With r2SCAN, we obtain for V$_{2}$ZrTe$_{6}$ (space group C2/m) (remark: doubtful: it includes the strain energy of another functional's geometry) a formation enthalpy of -0.62 eV per atom. Calculations on Mg3In (space group P63/mmc) with AM05 yield a formation enthalpy of -0.09 eV per atom. With r2SCAN+rVV10, we obtain for BiIn$_{6}$Ti$_{15}$As$_{2}$ (space group Fmmm) (remark: doubtful: it includes the strain energy of another functional's geometry) a formation enthalpy of -0.35 eV per atom. With PET-OMAD-S+D3(BJ) (machine-learned potential), we obtain for ordered WS$_{1.5}$Te$_{0.5}$ (space group C2/m) a formation enthalpy of -0.76 eV per atom. Calculations on Cs$_{2}$HOCl (space group P2$_{1}$/m) with r2SCAN yield a formation enthalpy of -1.74 eV per atom. With PBEsol, we obtain for Cr$_{23}$C$_{6}$ (space group Fm$\bar{3}$m) a formation enthalpy of -0.14 eV per atom. When it is measured, the formation enthalpy is -328.4 kJ/mol (cubic, 298 K). With PET-OMat-S (machine-learned potential), we obtain for Sr8Te3SeH8 (space group C2/m) a formation enthalpy of -1.05 eV per atom. Calculations on ZrCa$_{2}$O$_{4}$ (space group Pbam) with SevenNet-l3i5 (machine-learned potential) yield a formation enthalpy of -3.17 eV per atom. Calculations on AlHf$_{3}$N (space group Cmcm) with HSE06 yield a formation enthalpy of -1.01 eV per atom. With r2SCAN+rVV10, we obtain for AuAg$_{3}$Ca$_{2}$Ge$_{2}$S$_{8}$ (space group P2) (remark: doubtful: it includes the strain energy of another functional's geometry) a formation enthalpy of -0.84 eV per atom. Calculations on BiSb$_{3}$S$_{2}$Se$_{2}$Te$_{2}$ (space group Pm) with r2SCAN-L (remark: doubtful: it includes the strain energy of another functional's geometry) yield a formation enthalpy of -0.23 eV per atom. Calculations on In$_{5}$La$_{3}$ (space group Cmcm) with r2SCAN yield a formation enthalpy of -0.69 eV per atom. With r2SCAN, we obtain for Ga$_{2}$NiLu (space group Cmcm) a formation enthalpy of -0.69 eV per atom. Calculations on a two-dimensional structure of MoTiZr$_{2}$Se$_{8}$ (space group C2/m) (1 layer) with r2SCAN+rVV10 yield a formation enthalpy of -1.09 eV per atom. Calculations on Co$_{2}$La$_{2}$Mg$_{3}$ (space group C2/m) with PBEsol yield a formation enthalpy of -0.04 eV per atom. Calculations on Ti$_{2}$HfSe$_{6}$ (space group P$\bar{3}$1m) with r2SCAN+rVV10 yield a formation enthalpy of -1.38 eV per atom. Calculations on MnCo2Bi3S6 (space group C2/m) with PET-OMat-S (machine-learned potential) yield a formation enthalpy of -0.35 eV per atom. Calculations on MoCu$_{2}$Br$_{6}$ (space group R$\bar{3}$) with rVV10 yield a formation enthalpy of -0.67 eV per atom. Calculations on Co3Ru3Ni2Cu6 (space group Amm2) with r2SCAN (remark: doubtful: it relaxed to a cell whose proportions differ from the given one's by over 8%) yield a formation enthalpy of 0.16 eV per atom. With SevenNet-l3i5 (machine-learned potential), we obtain for MoAl4 (space group Cm) a formation enthalpy of -0.30 eV per atom. With PBEsol, we obtain for Cu$_{2}$Ir$_{2}$S$_{5}$O (space group P1) a formation enthalpy of -0.34 eV per atom. With PBEsol, we obtain for Al$_{5}$InSb$_{6}$ (space group Pm) a formation enthalpy of -0.10 eV per atom. With PBEsol, we obtain for Nb$_{2}$TiSi$_{5}$Ge (space group C2) a formation enthalpy of -0.63 eV per atom. Calculations on Ti$_{2}$CaO$_{5}$ (space group P$\bar{1}$) with MACE-MPA-0+D3(BJ) (machine-learned potential) yield a formation enthalpy of -3.29 eV per atom.